## TaCo6Ga5 (space group Cmmm, #65)
r2SCAN results
DOS at the Fermi level: 0.31 per eV per atom